{"compound": "wurtzite CdSe", "space_group": "P63mc", "system": "+1.6% biaxial strain in the (11-20) plane", "expt.": "unstrained CdSe (α, P63mc): band gap = 1.74 eV (298 K)", "method": "WC", "calculated Eg [eV]": 0.3}
{"compound": "tetragonal Ta2TiNi", "space_group": "P4mm, no. 99", "method": "PBEsol", "single-crystal elastic constant C44 [GPa]": 66.33, "Drude plasma energy ħω_p averaged over directions [eV]": 3.267, "bare in-plane plasma frequency ωp,ab [eV]": 3.497, "c-axis Drude plasma frequency [eV]": 2.751, "directionally averaged resistivity–mean free path product [10⁻¹⁶ Ω m²]": 14.61, "product of resistivity and electron mean free path in the ab plane [10⁻¹⁶ Ω m²]": 12.60}
{"compound": "rhombohedral Pb4S3Se", "space_group": "R3m, no. 160", "method": "r2SCAN", "hole effective mass (harmonic mean over directions) [mₑ]": 0.767}
{"compound": "B19 TiPt", "space_group": "Pmma", "system": "+4.5% uniaxial strain along [001]", "method": "vdW-DF3-opt1", "lowest optical-branch frequency at the BZ center (negative for an imaginary mode) [1/cm]": 57.75}
{"compound": "rhombohedral RbZn4P3", "space_group": "R-3m, no. 166", "method": "PET-OMat-S+D3(BJ) (machine-learned potential)", "remark": "without LO-TO splitting", "highest-frequency Γ mode without LO–TO splitting [1/cm]": 331}
{"compound": "tetragonal LaPdGa2Al4", "space_group": "P4/mmm, no. 123", "method": "r2SCAN", "ρ [g/cm^3]": 5.425, "average distance from each atom to its closest neighbor [Å]": 2.614, "lattice parameter along the a axis [Å]": 4.292, "c-axis lattice parameter [Å]": 8.186, "⟨d⟩ from the Pd site to its 8 NNs [Å]": 2.553}
{"compound": "tetragonal AgCuZnAl", "space_group": "P4mm, no. 99", "method": "HISS+SOC", "calculated Eg [eV]": 0.0}
{"compound": "orthorhombic VMoGe4", "space_group": "Cmmm, no. 65", "method": "HISS", "mean density of states in a window of roughly ±0.2 eV centred on EF [states/eV per atom]": 0.300}
{"compound": "orthorhombic SnGe2O6", "space_group": "Ima2, no. 46", "method": "PBEsol", "calculated direct band gap [eV]": 2.246}
{"compound": "rhombohedral Nb2RuAl3", "space_group": "R-3m, no. 166", "method": "LDA", "calculated Eg [eV]": 0.0}
{"compound": "trigonal MnSeF", "space_group": "P3m1, no. 156", "system": "under +1.5% shear between [11-20] and [1-100]", "method": "r2SCAN+rVV10", "mean density of states in a window of roughly ±0.2 eV centred on EF [states/eV per atom]": 0.325, "mean Fermi velocity ⟨vF⟩ [10⁵ m/s]": 3.208, "spin polarization near the Fermi level [%]": 99.98, "max. atomic spin moment ms [Bohr magnetons]": 3.978, "strain energy [meV atom⁻¹]": 0.250, "shearing stress [GPa]": 0.328}
{"compound": "tetragonal K4SeTe", "space_group": "P4/mmm, no. 123", "method": "mTASK", "electron effective mass m* [mₑ]": 0.67}